* YScAl2N4 [Pmmm]: PBEsol (remark: doubtful: it includes the strain energy of another functional's geometry) energy of mixing from YSc3N4 and YAl3N4 in the Pmmm structure 141.7 meV/atom